DFT results

SrCaZn2Sn2 in P3m1, (11-20) surface, 9.3 Å film by vdW-DF2 -> DOS near EF (about ±0.2 eV) 0.172 states/eV per atom
Ga₂PdSr in R3̄m, (112̄0) surface plane, film thickness 8.6 Å by DFT (LDA) -> DOS near EF (about ±0.2 eV) 0.711 states/eV per atom
CuBa₂O₃ in Immm, (100) surface plane, film thickness 7.5 Å by MS-PBEl -> DOS near EF (about ±0.2 eV) 0.242 states/eV per atom
PtMo in P4/mmm by r2SCAN+SOC -> DOS near EF (about ±0.2 eV) 0.778 states/eV per atom, average electron speed at the Fermi level 4.580 10⁵ m/s
Sn₂MnY₆ in P6̄2m, (101̄0) surface plane, film thickness 20.9 Å by DFT-HSE06 -> DOS near EF (about ±0.2 eV) 0.458 states/eV per atom, spin polarization ratio near the Fermi energy -70.02 %, largest on-site spin moment 4.385 μ_B
InNbZr₂ in P4/mmm, (110) surface plane, film thickness 12.4 Å by rMS-RPBEl -> DOS near EF (about ±0.2 eV) 1.165 states/eV per atom
V₃Te₂ in I4/mmm, isolated sheet, 2 monolayers by rVV10 -> DOS near EF (about ±0.2 eV) 0.777 states/eV per atom
Ni₂Co₃Fe₂ in R3m, (112̄0) surface plane, film thickness 3.7 Å by optPBE-vdW -> DOS near EF (about ±0.2 eV) 1.266 states/eV per atom, spin polarization ratio near the Fermi energy -77.57 %, largest on-site spin moment 2.924 μ_B
BaGeAs in P6̄m2 by DFT-HSE06 -> DOS near EF (about ±0.2 eV) 0.366 states/eV per atom, average electron speed at the Fermi level 7.953 10⁵ m/s
Pd₆Y₂B in R3̄m, (0001) surface plane, film thickness 9.3 Å by DFT (LDA) -> DOS near EF (about ±0.2 eV) 0.385 states/eV per atom
AlMoHf₆ in I4/mmm, (100) surface plane, film thickness 11.3 Å by DFT-HSE06 -> DOS near EF (about ±0.2 eV) 0.641 states/eV per atom
In₂Ag₂Au₃ in C2/m, (110) surface plane, film thickness 7.6 Å by SOGGA -> DOS near EF (about ±0.2 eV) 0.323 states/eV per atom
AgAl3 in P4/nmm, (100) surface, 5.7 Å film by DFT-HSE06 -> DOS near EF (about ±0.2 eV) 0.243 states/eV per atom
Au₂PtMg₃ in P4/mmm, (110) surface plane, film thickness 9.0 Å by DFT (LDA) (remark: doubtful) -> DOS near EF (about ±0.2 eV) 0.409 states/eV per atom
Al₄PtRu₃ in R3̄m, (112̄0) surface plane, film thickness 10.5 Å by mBEEF -> DOS near EF (about ±0.2 eV) 0.390 states/eV per atom
GaCu₄Pt in P3̄m1, (101̄0) surface plane, film thickness 7.2 Å by DFT-r2SCAN -> DOS near EF (about ±0.2 eV) 0.364 states/eV per atom